According to PBEsol+DMFT at 600 K, BaCoO$_{2}$ (P3$_{1}$21) has a magnetic-ion contribution to the states at the poorer edge of that gap of 36 %. At the PBEsol+DMFT at 600 K level, La$_{2}$V$_{2}$O$_{3}$Se$_{2}$ (I4/mmm) (double counting: following, kelvin: 600) shows a magnetic-ion contribution to the states at the poorer edge of that gap of 82 %. According to PBEsol+DMFT at 600 K, hedenbergite (CaFeSi$_{2}$O$_{6}$) has a magnetic-ion contribution to the states at the poorer edge of that gap of 2 %. At the PBEsol+DMFT at 600 K level, Cs$_{2}$Ag$_{2}$CrSe$_{4}$ (Ibam) (double counting: following, kelvin: 600) shows a magnetic-ion contribution to the states at the poorer edge of that gap of 0.0 %. According to PBEsol+DMFT at 600 K, LiLa2RuO6 (R-3) (double counting: following, kelvin: 600) has a magnetic-ion contribution to the states at the poorer edge of that gap of 49 %. At the PBEsol+DMFT at 600 K level, Ba$_{3}$CrO$_{5}$ (I4/mcm) (double counting: following, kelvin: 600) shows a magnetic-ion contribution to the states at the poorer edge of that gap of 66 %. At the PBEsol+DMFT at 600 K level, bismuth manganese trioxide (Cc) (double counting: following, kelvin: 600) shows a magnetic-ion contribution to the states at the poorer edge of that gap of 67 %. According to PBEsol+DMFT at 600 K, LaCuAcO$_{4}$ (I4mm) (double counting: following, kelvin: 600) has a magnetic-ion contribution to the states at the poorer edge of that gap of 61 %. According to PBEsol+DMFT at 600 K, Ag2MnI4 (I-42m) has a magnetic-ion contribution to the states at the poorer edge of that gap of 4 %. At the PBEsol+DMFT at 600 K level, MgNiGe$_{2}$O$_{6}$ (C2/c) shows a magnetic-ion contribution to the states at the poorer edge of that gap of 0.0 %. According to PBEsol+DMFT at 600 K, Ca3ZnCoO6 (R-3c) (double counting: following, kelvin: 600) has a magnetic-ion contribution to the states at the poorer edge of that gap of 74 %. At the PBEsol+DMFT at 600 K level, CaFe$_{3}$O$_{5}$ (Cmcm) (double counting: following, kelvin: 600) shows a magnetic-ion contribution to the states at the poorer edge of that gap of 31 %. At the PBEsol+DMFT at 600 K level, cubic spinel cobalt ferrite (double counting: following, kelvin: 600) shows a magnetic-ion contribution to the states at the poorer edge of that gap of 29 %. According to PBEsol+DMFT at 600 K, iron(II) chloride (C2/m) has a magnetic-ion contribution to the states at the poorer edge of that gap of 95 %. According to PBEsol+DMFT at 600 K, CrGeSbO$_{6}$ (P4$_{2}$nm) has a magnetic-ion contribution to the states at the poorer edge of that gap of 46 %. At the PBEsol+DMFT at 600 K level, BaCu$_{2}$O$_{3}$ (I4$_{1}$/amd) shows a magnetic-ion contribution to the states at the poorer edge of that gap of 60 %. According to PBEsol+DMFT at 600 K, Ba$_{2}$CoMnO$_{6}$ (C2/m) (double counting: following, kelvin: 600) has a magnetic-ion contribution to the states at the poorer edge of that gap of 66 %. According to PBEsol+DMFT at 600 K, CrO6RuSr2 (R-3) (double counting: following, kelvin: 600) has a magnetic-ion contribution to the states at the poorer edge of that gap of 43 %. At the PBEsol+DMFT at 600 K level, K$_{2}$LiMoCl$_{6}$ (R3) (double counting: following, kelvin: 600) shows a magnetic-ion contribution to the states at the poorer edge of that gap of 78 %. According to PBEsol+DMFT at 600 K, Li$_{2}$Cr$_{3}$NbO$_{8}$ (P6$_{3}$mc) has a magnetic-ion contribution to the states at the poorer edge of that gap of 37 %. At the PBEsol+DMFT at 600 K level, tetragonal strontium nickel tungstate shows a magnetic-ion contribution to the states at the poorer edge of that gap of 4 %. At the PBEsol+DMFT at 600 K level, MnRuBr$_{6}$ (R3) (double counting: following, kelvin: 600) shows a magnetic-ion contribution to the states at the poorer edge of that gap of 71 %. At the PBEsol+DMFT at 600 K level, AcCoO3 (Imma) (double counting: following, kelvin: 600) shows a magnetic-ion contribution to the states at the poorer edge of that gap of 0.0 %. At the PBEsol+DMFT at 600 K level, thallium manganese trichloride (Pnma) shows a magnetic-ion contribution to the states at the poorer edge of that gap of 5 %.